DFT results

Calculations on B2 TiRu (Pm-3m, no. 221) (+2% biaxial strain in the (110) plane) with PBE yield a frequency of the lowest Γ-point optical mode (negative values denote imaginary frequencies) of 195.9 1/cm.